Computed values

According to r2SCAN+rVV10, the band of the rock of CH3 bonded to Si (the highest in wavenumber of 3 such; 2 modes per cell) at the reacting site after the step O-H* + SiMe3(OEt) → O-SiMe2(OEt)* + CH4 on (101) surface of α-cristobalite SiO₂ with 4.9 Q³ silanols/nm² (1.6 nm² supercell) (remark: such values missed their lab check in r2SCAN+rVV10; the product may have lower forms) has an intensity-weighted average harmonic wavenumber of 838 cm⁻¹ and an ω_harm (D in place of H) of 726 cm⁻¹. According to r2SCAN+rVV10, the band of the antisymmetric N-H stretch of hydrogen-bonded NH2 bonded to Si (one mode per cell) at the reacting site after the step N-H* + SiMe3(NMe2) → N-SiMe3* + HNMe2 on a-Si₃N₄ with NH₂ and NH surface densities of 4.3 and 4.3 nm⁻² (1.2 nm² supercell) (remark: such values missed their lab check in r2SCAN+rVV10; one small patch, and a learned potential made the glass; the product may have lower forms) has a harmonic frequency of 3597 cm⁻¹ and an ω_harm (D in place of H) of 2650 cm⁻¹. At the r2SCAN+rVV10 level, a loss peak (mostly the O-H stretch of hydrogen-bonded OH bonded to two Hf) in the infrared difference spectrum (after less before, reacting groups only, field normal to the surface, 20 cm-1 line width) of the step O-H* + TaCl5 → O-TaCl4* + HCl on hydroxylated m-HfO₂(1̄11) with 2.3 terminal and 2.3 bridging OH groups per nm² (1.3 nm² supercell) (remark: such values missed their lab check in r2SCAN+rVV10; the product may have lower forms) shows a harmonic frequency of 3109 cm⁻¹. According to DFT-PBEsol, the band of the C-H stretch of CH2 bonded to C and three Ru (the lower in wavenumber of 2 such; one mode per cell) at the reacting site after the step ZnEt* → Zn* + Et* (earlier: ZnEt2 dissociates at its bond to Et) on bare Ru(0001) (1.0 nm² cell) (remark: such values missed their lab check in r2SCAN+rVV10; the product may have lower forms) has a harmonic frequency of 2185 cm⁻¹.